{"compound": "Y4GeS3 (001)", "space_group": "I4/mmm, no. 139", "system": "terminated by Y2GeS over Y2S2 and, on the other side, terminated by Y2S2 over Y2GeS", "method": "r²SCAN", "mean E_surf [J m⁻²]": 0.77, "average isotropic surface stress (positive = tensile) [N/m]": 1.5}
{"compound": "MgIrPdSn (111)", "space_group": "F-43m, no. 216", "system": "terminated by Pd over Sn and, on the other side, terminated by Mg over Ir", "method": "r²SCAN", "mean E_surf [J m⁻²]": 1.11, "average isotropic surface stress (positive = tensile) [N/m]": 2.0}
{"compound": "Gd11Y5O24 (001)", "space_group": "C2, no. 5", "system": "terminated by GdO2 over O, 2 Y, O, GdO2, GdO3 and GdY and, on the other side, terminated by GdO3 over 2 Gd", "method": "r²SCAN", "mean E_surf [J m⁻²]": 1.25, "filled surface-state position with respect to the VB maximum [eV]": 0.33, "unoccupied surface-state depth (Ec − Ess) [eV]": 0.59, "average isotropic surface stress (positive = tensile) [N/m]": 0.3}
{"compound": "CaTaO2N (100)", "space_group": "Pmc21, no. 26", "system": "terminated by N over Ta and, on the other side, terminated by CaO over N", "method": "r²SCAN", "mean E_surf [J m⁻²]": 1.47, "filled surface-state position with respect to the VB maximum [eV]": 0.93, "average isotropic surface stress (positive = tensile) [N/m]": -0.1}
{"compound": "EuMn2As2 (10-12)", "space_group": "P-3m1, no. 164", "system": "terminated by Mn over As, As, Mn and Eu and, on the other side, terminated by Eu over Mn", "method": "r²SCAN", "mean E_surf [J m⁻²]": 0.97, "average isotropic surface stress (positive = tensile) [N/m]": 0.4}
{"compound": "Mg3Pd4Ga", "space_group": "I4/mmm", "system": "(001) surface, ending in 2 Pd over MgGa and, on the other side, ending in 2 Mg over 2 Pd", "method": "r²SCAN", "mean E_surf [J m⁻²]": 1.54, "average isotropic surface stress (positive = tensile) [N/m]": 1.3}
{"compound": "η-W3Fe3N (110)", "system": "terminated by 2 W over FeN and, on the other side, terminated by Fe over W2Fe3N", "method": "r²SCAN", "mean E_surf [J m⁻²]": 2.79, "average isotropic surface stress (positive = tensile) [N/m]": 2.8}
{"compound": "In6Bi (10-10)", "space_group": "R-3, no. 148", "system": "terminated by In over Bi and, on the other side, terminated by In over In and In", "method": "r²SCAN", "mean E_surf [J m⁻²]": 0.35, "average isotropic surface stress (positive = tensile) [N/m]": 0.0}